Computed values

otherwise H-passivated Si(110) surface, reaction Si2Cl6(g) → Si2Cl5* + Cl* (dissociative adsorption) at two bonded surface atoms (bare Si and bare Si), 1.25 nm² surface cell; r2SCAN+rVV10; Si-Si distance at the transition state (a bond that the reaction forms) 3.32 Å; TS bond length of the new Cl-Si bond 2.40 Å; TS bond length of the scissile Si-Cl bond 2.20 Å
(2×1) structure of the clean Si0.5Ge0.5(001) surface, reaction SiH4(g) → SiH3* + H* (dissociative adsorption) at the two atoms of one dimer (bare Si and bare Si), surface cell area 2.46 nm²; r2SCAN+rVV10 (remark: one random arrangement of the alloy); d(Si–Si) at the TS (bond formed) 2.79 Å; transition-state interatomic distance of the H–Si bond made in the reaction 1.61 Å; TS bond length of the Si–H bond that is cleaved 1.71 Å; νi(TS), lower bound 177 1/cm